Computed values

## Cd2In2O5 in R3m, neutral In vacancy (5-fold site), 36-atom cell
HSE06 results
remark: doubtful: the k-mesh, or the interpolation on it, may be too coarse
calculated gap between filled and empty levels: 0.074 eV

## Rh5NiIn6 in P2/m, neutral Ni-on-In antisite (next to 6 In, 2 Ni and 6 Rh), 24-atom cell, from the pure elements
PBEsol results
formation energy: 1.2 eV

## FrTlCl3, (110) slab, thickness ≈ 8 Å
PBEsol results
electron affinity: 4.5 eV

## CaSn2, (10-10) slab, t ≈ 12 Å, outermost Sn atoms replaced with Pb
PBEsol+D3(BJ) results
remark: doubtful
work function: 4.1 eV

## Hf4Ru5Sn in P4/mmm, (1 1 0) face, slab thickness = 9.1 Å
HSE06 results
calculated band gap: 0.0 eV

## Ca3STe2 in P-3m1, (11-20) face, slab thickness = 8.6 Å
r²SCAN results
surface energy: 0.7 J/m²

## LaAu3Al3, (100) slab, thickness t ≈ 9 Å (ordered-cell indices), In substitution at the outermost Al sites
HSE06 results
calculated band gap: 0.0 eV

## Ca6Pt5Au in Immm, (0 0 1) face, slab thickness = 14.7 Å
HSE06 results
work function: 2.9 eV